Simulation summary

Compound	System	Theory	Remark	Result
an N dangling bond (backed by three Ga) with added F near the interface of Si3N4 on the polar faces of GaN	1.0 Å into the GaN from interface 2, the N face, (000-1), of GaN against Si3N4	HISS	one site in one model; a lower structure may be missing; the passivant doesn't stay bonded at the defect; the defect moves or rebonds away from this site; its depth differs with its charge; the same calculation in HSE06 missed its lab check	(-1/-2) charge transition level above the VBM of GaN 2.03 eV
AlN	scandium–hydrogen defect pair (Sc(Al)–H(i)), net spin 0 μB at charge +1 and 1 μB at charge 0, in a metastable form at charge 0	DD-r2SCAN + one-dimensional multiphonon theory with HSE06 coupling	one charge is never the lowest (negative U); from an extrapolated curve; such values missed their lab check badly, and real capture can be far faster	σn(T = 300 K) for direct multiphonon capture of an electron at a defect of charge +1 4e-14 cm²
formation of OsO3(CH3O)(OH) from OsO4 and CH3OH via gas-phase addition	-	PBE0-D3(BJ)//ωB97X-D3(BJ)	not checked against measurements	ΔrH(298 K) 57.7 kJ/mol
tetragonal rutile O2Sn	fluorine–gallium defect pair (FO–GaSn), charge +1, spin 1/2, about Cs symmetry, nucleus: Ga with 5 O at 1.89 to 2.18 Å, part of the defect, 2.18 Å from the atom with the most spin	r2SCAN on HSE06 geometries	-	nuclear quadrupole coupling constant (NQCC) of gallium-69 31.5 MHz; site spin magnetisation (Voronoi-cell integration) -0.008 electrons